Calculated properties

* A-type scandia, (0001) surface plane, 5.5 Å slab: PET-MAD-S 1.6+D3(BJ) (machine-learned potential) surface energy per unit area 0.9 J m⁻²
* titanium(III) chloride, ultrathin sheet: AM05 ionization potential (IP) 5.1 eV
* triclinic Cs3Mg3Br5Cl4 (space group P-1, No. 2): DFT-r2SCAN electron effective mass 0.41 m_e
* monoclinic Zn6TeS2Se3 (space group C2, No. 5), (100) surface plane, 11.9 Å slab: DFT-PBEsol ionization potential (IP) 5.5 eV
* orthorhombic Rb2K2OBr2 (space group Imm2, No. 44), Ba atom occupying a K lattice site (BaK) (6-fold site), 25% Ba doping: WC (remark: doubtful) total magnetic moment per cell 0.002 μB, largest local magnetic moment (spin contribution) 0.000 μB
* monoclinic PtNi3 (space group C2/c, No. 15), (001) surface plane, 3.7 Å slab: DFT-PBE electronic density of states near the Fermi level (within about 0.2 eV) 1.682 states/eV per atom, spin polarization near the Fermi level -76.47 %, largest local magnetic moment (spin contribution) 0.880 μB
* trigonal Sn3SiGe4 (space group P3m1, No. 156): r2SCAN+rVV10 electronic density of states near the Fermi level (within about 0.4 eV) 0.066 states/eV per atom
* orthorhombic chromium(III) oxychloride (space group Pmmn, No. 59), ultrathin sheet, layer count 2: rev-vdW-DF2 ionization potential (IP) 5.8 eV